Simulation summary

* NiAl3(11-20) surface (R-3m), 8.6 Å film: MACE-MPA-0 (machine-learned potential) surface energy γ 1.18 J m⁻²
* PaBr4(101) surface (I41/amd), 11.8 Å film: DFT-PBEsol (remark: doubtful: the cells may differ in a second way, such as a distortion that only some of them made, so their differences needn't come from the stated change) surface energy γ 0.04 J m⁻²
* RuCo2 (P-3m1), (0001) surface, 6.2 Å film: vdW-DF-C09 (remark: doubtful: it includes the strain energy of another functional's geometry) surface energy γ 3.01 J m⁻²
* PtPdSi2 (Pmn21), (100) surface, 5.3 Å film: PET-MAD-S 1.6 (machine-learned potential) surface energy γ 1.51 J m⁻²
* RbC8 (P6/mmm), (10-10) surface, 8.6 Å film: DFT-PBE surface energy γ 2.46 J m⁻²
* Ti2CuAl (Pmmm), (110) surface, 9.2 Å film: PET-OMat-S (machine-learned potential) surface energy γ 1.62 J m⁻²
* Ti2CSi (Imm2), (100) surface, 7.3 Å film: DFT (LDA) (remark: doubtful: it includes the strain energy of another functional's geometry) surface energy γ 2.57 J m⁻²
* Cu3Sn(0001) surface (P63/mmc), 4.3 Å film: LDA (VWN) (remark: doubtful: it includes the strain energy of another functional's geometry) surface energy γ 1.35 J m⁻²
* B1 RbCl(001) surface, 16.3 Å film: PBE+D3(BJ) (remark: doubtful: it includes the strain energy of another functional's geometry) surface energy γ 0.20 J m⁻²
* IrNiGe2(100) surface (Pmn21), 5.4 Å film: PW91 (remark: doubtful: it includes the strain energy of another functional's geometry) surface energy γ 1.66 J m⁻²
* SrSi2 (P4332), (001) surface, 6.5 Å film: optB86b-vdW (remark: doubtful: it includes the strain energy of another functional's geometry) surface energy γ 1.02 J m⁻²
* PtPdGe2 (Pmn21), (100) surface, 9.1 Å film: PET-OMat-S (machine-learned potential) surface energy γ 1.00 J m⁻²